Calculated properties

| Compound | Symmetry | Method | Distance between the nearest cobalt and oxygen atoms [Å] | Distance between the nearest ytterbium and oxygen atoms [Å] | Distance between the nearest barium and oxygen atoms [Å] |
|---|---|---|---|---|---|
| barium ytterbium cobalt oxide BaYb₂CoO₅ | Pnma | r2SCAN+U | 1.99 | 2.26 | 2.67 |